Q: What does DFT-PBEsol give for TaNb$_{2}$C$_{3}$ (P$\bar{3}$m1, trigonal)?
A: The electron-phonon resistivity at 300 K is 19.1 μΩ-cm.

Task: estimate the PET-OMAD-S (machine-learned potential) result for diberyllium carbide (Fm$\bar{3}$m, cubic) ((001) in-plane biaxial strain of -1.6%).
Answer: strain-induced change in total energy 6.221 meV per atom and mean in-plane normal stress in the tension-positive convention -9.615 GPa

Task: estimate the DFT-PBEsol result for InAl$_{2}$N$_{2}$Sb (I$\bar{4}$m2, tetragonal).
Answer: ρ$_{calc}$ 5.195 g/cm3, mean nearest-neighbor separation 2.095 angstrom, lattice parameter a 3.441 angstrom, cell parameter along the c axis 17.20 angstrom and mean distance between the nitrogen site and the 4 closest atoms 2.057 angstrom

Q: What does DFT-PBEsol give for In$_{2}$GaN$_{3}$ (I$\bar{4}$m2, tetragonal)?
A: The elastic stiffness constant C$_{44}$ is 93.17 GPa, the ν$_{H}$ is 0.310, the Vickers hardness (empirical model) is 9.799 GPa, the longitudinal sound speed in the polycrystalline material is 5.914 km/s, the polycrystalline shear wave velocity is 3.104 km/s and the Debye temperature from elastic constants is 428.6 K.